crystal  symmetry  case  method  remark  top zone-centre optical mode [cm-1]
ordered Ge₀.₄Si₀.₆  C2/m, monoclinic  -  DFT (PBE)  without LO-TO splitting  485
P-AuBr  -  -1% strain applied along the [100] axis  PBE+D3(BJ)  without LO-TO splitting  240